First-principles data

crystal	symmetry	system	theory	result
Mg2Zn3O5	R3m	-2% biaxial strain in the (10-10) plane	GGA-PBEsol	energy relative to the unstrained cell 5.850 meV/atom; mean in-plane stress, positive in tension -3.759 GPa
Be2Zn3S3Se2	R3m	-2.25% biaxial strain in the (0001) plane, other dimensions held	GGA-PBEsol	energy relative to the unstrained cell 11.67 meV/atom; mean in-plane stress, positive in tension -4.538 GPa
In4As3Sb	Cm	+2% biaxial strain in the (001) plane	LDA	energy relative to the unstrained cell 6.212 meV/atom; mean in-plane stress, positive in tension 1.673 GPa
CuAlCr4S8	F-43m	+1.5% biaxial strain in the (001) plane	CHGNet 0.3.0 (machine-learned potential)	energy relative to the unstrained cell 1.806 meV/atom; mean in-plane stress, positive in tension 1.099 GPa
beta-tin	I41/amd	-1% biaxial strain in the (001) plane	GFN1-xTB (tight binding)	energy relative to the unstrained cell 3.676 meV/atom; mean in-plane stress, positive in tension -2.728 GPa
Ba2SrTi3O9	P4/mmm	-1% uniaxial strain along [001]	GGA-PBE	energy relative to the unstrained cell 1.004 meV/atom; uniaxial stress, positive in tension -2.505 GPa
BiSb3SeTe5	Cm	-4.5% biaxial strain in the (100) plane, other dimensions held	PBE+D3	energy relative to the unstrained cell 43.70 meV/atom; mean in-plane stress, positive in tension -5.194 GPa
CdZnCl2Br2	Cm	+3% biaxial strain in the (100) plane, other dimensions held	r²SCAN+D3(BJ)	energy relative to the unstrained cell 10.77 meV/atom; mean in-plane stress, positive in tension 2.411 GPa
tetragonal SZO	-	+0.8% uniaxial strain along [001]	MACE-MPA-0 (machine-learned potential)	energy relative to the unstrained cell 0.795 meV/atom; uniaxial stress, positive in tension 2.184 GPa
ScInN2	R-3m	+1% biaxial strain in the (10-10) plane	MACE-MPA-0 (machine-learned potential)	energy relative to the unstrained cell 2.243 meV/atom; mean in-plane stress, positive in tension 2.883 GPa
PbSnSSe	R3m	+4.5% shear strain between [1-100] and [0001]	GGA-PBE	energy relative to the unstrained cell 5.346 meV/atom; shear stress 1.498 GPa
O1-nickel dioxide	P-3m1	-0.75% biaxial strain in the (0001) plane	r²SCAN+rVV10	energy relative to the unstrained cell 1.627 meV/atom; mean in-plane stress, positive in tension -3.635 GPa
MnCoNi2	Pmmm	-1.2% uniaxial strain along [100]	MEAM (force field)	energy relative to the unstrained cell 1.099 meV/atom; uniaxial stress, positive in tension -2.643 GPa
KNb4O5F	P4/mmm	+3.6% shear strain between [100] and [001]	PET-OMat-S (machine-learned potential)	energy relative to the unstrained cell 3.045 meV/atom; shear stress 2.024 GPa
W3Al	Immm	+3.6% uniaxial strain along [001], other dimensions held	EAM (force field)	energy relative to the unstrained cell 24.49 meV/atom; uniaxial stress, positive in tension 13.08 GPa
NbMoN2	Imm2	+3% biaxial strain in the (001) plane, other dimensions held	MACE-MPA-0 (machine-learned potential)	energy relative to the unstrained cell 48.91 meV/atom; mean in-plane stress, positive in tension 22.69 GPa